Compound  Symmetry  Method  Density of electronic states g(E) within roughly 0.2 eV on either side of the Fermi level [states/eV per atom]
LaZn3Ga  I4mm  LDA  0.420
WNa<sub>2</sub>OCl<sub>5</sub>  I4mm, tetragonal  HSEsol  0.333
Al<sub>5</sub>Co  Pmmm, orthorhombic  AM05  0.449
ScNi2  Fd-3m  mBEEF  0.666